compound & space group & system & theory & result \\
\hline
GaPSSe₃ & P1 & - & PBEsol & orientationally averaged refractive index in the long-wavelength limit 2.732 \\
Mg₂In₃AlO₈ & R3̄m & - & PBEsol & orientationally averaged refractive index in the long-wavelength limit 1.964; double refraction (n_e − n_o) -0.014 \\
GaAl₂BN₄ & I4̄2m & -2% biaxial strain in the (001) plane & PBEsol & orientationally averaged refractive index in the long-wavelength limit 2.274; double refraction (n_e − n_o) -0.045 \\
ordered In₀.₂Al₀.₈P & I4̄ & - & PBEsol & orientationally averaged refractive index in the long-wavelength limit 2.965 \\
CdBeSe2 & Cm & - & PBEsol & orientationally averaged refractive index in the long-wavelength limit 2.648 \\
YAgSe₂ & P3m1 & - & PBEsol & orientationally averaged refractive index in the long-wavelength limit 2.939 \\
AlPS₄ & I4̄ & - & PBEsol & orientationally averaged refractive index in the long-wavelength limit 2.336; double refraction (n_e − n_o) 0.037 \\
ordered Mg₀.₅Zn₀.₅Se & R3m & - & PBEsol & orientationally averaged refractive index in the long-wavelength limit 2.452 \\
CuCNTe & R3m & - & PBEsol & orientationally averaged refractive index in the long-wavelength limit 2.338 \\
Ag₂Cu₂TiS₄ & I4̄2m & - & PBEsol & orientationally averaged refractive index in the long-wavelength limit 2.919 \\
ZnHfN2 & I-42d & - & PBEsol & orientationally averaged refractive index in the long-wavelength limit 2.617; double refraction (n_e − n_o) 0.060 \\
KNa₂AsO₄ & I4̄2m & - & PBEsol & orientationally averaged refractive index in the long-wavelength limit 1.618; double refraction (n_e − n_o) 0.009 \\